Simulation summary

PBE0-D3(BJ) predicts that the gas-phase reaction MoO(OtBu)4 → MoO(OtBu)3 + OtBu (remark: not checked against measurements) has a bond dissociation enthalpy at 298 K of 230.7 kJ/mol and a reaction entropy at 298 K and 1 bar of 223 J/(mol K).

r2SCAN-D4//PBE0-D3(BJ) gives the gas-phase reaction WF3(OH)3 → WF3(OH)2 + OH (remark: not checked against measurements) a bond dissociation enthalpy at 298 K of 385.8 kJ/mol.

r2SCAN-D4//PBE0-D3(BJ) gives the gas-phase reaction Co(CO)2(NO)(NCMe) → Co(CO)(NO)(NCMe) + CO (NCMe: acetonitrile) (remark: this method missed its lab check; the functionals disagree widely; the program warned about an electronic state) a bond dissociation enthalpy at 298 K of 165.3 kJ/mol.

ωB97M-V//PBE0-D3(BJ) predicts that the gas-phase reaction SbCl2(NEt2) → SbCl2 + NEt2 (remark: not checked against measurements) has a bond dissociation enthalpy at 298 K of 228.6 kJ/mol, a Gibbs energy of reaction at 298 K and 1 bar of 175 kJ/mol, a Gibbs energy of reaction at 500 K and 1 bar of 137 kJ/mol and a Gibbs energy of reaction at 700 K and 1 bar of 100 kJ/mol.

PBE0-D3(BJ) predicts that the gas-phase reaction GaH3(CO) → GaH3 + CO (remark: this method missed its lab check) has a bond dissociation enthalpy at 298 K of 38.3 kJ/mol and a reaction entropy at 298 K and 1 bar of 118 J/(mol K).

ωB97M-V//PBE0-D3(BJ) gives the gas-phase reaction MgCl(hmds) → MgCl + hmds (hmds: bis(trimethylsilyl)amido) (remark: not checked against measurements) a bond dissociation enthalpy at 298 K of 400.7 kJ/mol, a Gibbs energy of reaction at 298 K and 1 bar of 351 kJ/mol, a Gibbs energy of reaction at 500 K and 1 bar of 316 kJ/mol and a Gibbs energy of reaction at 700 K and 1 bar of 281 kJ/mol.

r2SCAN-D4//PBE0-D3(BJ) predicts that the gas-phase reaction TaF5(NCMe) → TaF5 + MeCN (NCMe: acetonitrile) (remark: not checked against measurements) has a bond dissociation enthalpy at 298 K of 89.1 kJ/mol.

CCSD(T)//PBE0-D3(BJ) predicts that the gas-phase reaction YCp3 → YCp2 + Cp (remark: not checked against measurements; the program warned about an electronic state) has a bond dissociation enthalpy at 298 K of 407.4 kJ/mol.

r2SCAN-D4//PBE0-D3(BJ) predicts that the gas-phase reaction Cr(acac)3 → Cr(acac)2 + acac (acac: acetylacetonato) (remark: not checked against measurements) has a bond dissociation enthalpy at 298 K of 347.5 kJ/mol.

ωB97M-V//PBE0-D3(BJ) predicts that the gas-phase reaction FeF → Fe + F (remark: a ground state's spin is unsure) has a bond dissociation enthalpy at 298 K of 437.8 kJ/mol, a Gibbs energy of reaction at 298 K and 1 bar of 409 kJ/mol, a Gibbs energy of reaction at 500 K and 1 bar of 388 kJ/mol and a Gibbs energy of reaction at 700 K and 1 bar of 368 kJ/mol.

CCSD(T)//PBE0-D3(BJ) predicts that the gas-phase reaction La(vinyl)Cl2 → LaCl2 + vinyl (remark: not checked against measurements) has a bond dissociation enthalpy at 298 K of 335.0 kJ/mol.

PBE0-D3(BJ) gives the gas-phase reaction BMe(NH2)2 → B(NH2)2 + Me (remark: not checked against measurements) a bond dissociation enthalpy at 298 K of 425.4 kJ/mol and a reaction entropy at 298 K and 1 bar of 160 J/(mol K).

ωB97M(2)//PBE0-D3(BJ) gives the gas-phase reaction AlF3(CO) → AlF3 + CO (remark: this method missed its lab check) a bond dissociation enthalpy at 298 K of 59.2 kJ/mol.

CCSD(T)//PBE0-D3(BJ) predicts that the gas-phase reaction TeH(NEtMe) → TeH + NEtMe (remark: not checked against measurements; spin-orbit coupling is treated only roughly) has a bond dissociation enthalpy at 298 K of 171.4 kJ/mol.

PBE0-D3(BJ) gives the gas-phase reaction AlBr2 → AlBr + Br (remark: not checked against measurements) a bond dissociation enthalpy at 298 K of 243.0 kJ/mol and a reaction entropy at 298 K and 1 bar of 103 J/(mol K).

ωB97M-V//PBE0-D3(BJ) predicts that the gas-phase reaction Cr(hfac)3 → Cr(hfac)2 + hfac (hfac: hexafluoroacetylacetonato) (remark: not checked against measurements) has a bond dissociation enthalpy at 298 K of 329.4 kJ/mol, a Gibbs energy of reaction at 298 K and 1 bar of 258 kJ/mol, a Gibbs energy of reaction at 500 K and 1 bar of 208 kJ/mol and a Gibbs energy of reaction at 700 K and 1 bar of 158 kJ/mol.

ωB97M(2)//PBE0-D3(BJ) gives the gas-phase reaction BiMe2(tBu) → BiMe2 + tBu (remark: not checked against measurements) a bond dissociation enthalpy at 298 K of 192.0 kJ/mol.

ωB97M(2)//PBE0-D3(BJ) predicts that the gas-phase reaction LuCl3 → LuCl2 + Cl (remark: not checked against measurements) has a bond dissociation enthalpy at 298 K of 491.7 kJ/mol.

r2SCAN-D4//PBE0-D3(BJ) gives the gas-phase reaction Sc(OMe)3 → Sc(OMe)2 + OMe (remark: not checked against measurements) a bond dissociation enthalpy at 298 K of 450.5 kJ/mol.

PBE0-D3(BJ) gives the gas-phase reaction TeH(NMe2) → TeH + NMe2 (remark: not checked against measurements; spin-orbit coupling is treated only roughly) a bond dissociation enthalpy at 298 K of 159.3 kJ/mol and a reaction entropy at 298 K and 1 bar of 162 J/(mol K).

r2SCAN-D4//PBE0-D3(BJ) predicts that the gas-phase reaction Hf(iPr)Cl3 → HfCl3 + iPr (remark: not checked against measurements) has a bond dissociation enthalpy at 298 K of 264.8 kJ/mol.

ωB97M-V//PBE0-D3(BJ) predicts that the gas-phase reaction SnF2 → SnF + F (remark: spin-orbit coupling is treated only roughly) has a bond dissociation enthalpy at 298 K of 505.4 kJ/mol, a Gibbs energy of reaction at 298 K and 1 bar of 470 kJ/mol, a Gibbs energy of reaction at 500 K and 1 bar of 446 kJ/mol and a Gibbs energy of reaction at 700 K and 1 bar of 422 kJ/mol.

CCSD(T)//PBE0-D3(BJ) gives the gas-phase reaction HfCl3 → HfCl2 + Cl (remark: not checked against measurements) a bond dissociation enthalpy at 298 K of 487.8 kJ/mol.

CCSD(T)//PBE0-D3(BJ) gives the gas-phase reaction Ti(CH2SiMe3)(NMe2)3 → Ti(NMe2)3 + CH2SiMe3 a bond dissociation enthalpy at 298 K of 299.0 kJ/mol.

CCSD(T)//PBE0-D3(BJ) gives the gas-phase reaction RuCp(allyl)(CO) → Ru(allyl)(CO) + Cp (remark: not checked against measurements) a bond dissociation enthalpy at 298 K of 456.8 kJ/mol.

ωB97M(2)//PBE0-D3(BJ) gives the gas-phase reaction Cu(dmp) → Cu + dmp (dmp: 3-dimethylaminopropyl) (remark: not checked against measurements) a bond dissociation enthalpy at 298 K of 266.5 kJ/mol.

ωB97M-V//PBE0-D3(BJ) gives the gas-phase reaction IrCl4 → IrCl3 + Cl (remark: not checked against measurements; a ground state's spin is unsure) a bond dissociation enthalpy at 298 K of 212.7 kJ/mol, a Gibbs energy of reaction at 298 K and 1 bar of 171 kJ/mol, a Gibbs energy of reaction at 500 K and 1 bar of 142 kJ/mol and a Gibbs energy of reaction at 700 K and 1 bar of 114 kJ/mol.

PBE0-D3(BJ) predicts that the gas-phase reaction MgBr2 → MgBr + Br (remark: not checked against measurements) has a bond dissociation enthalpy at 298 K of 387.7 kJ/mol and a reaction entropy at 298 K and 1 bar of 128 J/(mol K).

ωB97M(2)//PBE0-D3(BJ) gives the gas-phase reaction CoF3 → CoF2 + F a bond dissociation enthalpy at 298 K of 282.0 kJ/mol.

CCSD(T)//PBE0-D3(BJ) gives the gas-phase reaction Ni(PMe3)2 → Ni(PMe3) + PMe3 (remark: a ground state's spin is unsure; a large T1 diagnostic) a bond dissociation enthalpy at 298 K of 225.3 kJ/mol.

CCSD(T)//PBE0-D3(BJ) gives the gas-phase reaction TaCl(NH2)4 → Ta(NH2)4 + Cl a bond dissociation enthalpy at 298 K of 430.7 kJ/mol.

r2SCAN-D4//PBE0-D3(BJ) predicts that the gas-phase reaction HfCl(OMe)3 → HfCl(OMe)2 + OMe (remark: not checked against measurements) has a bond dissociation enthalpy at 298 K of 469.7 kJ/mol.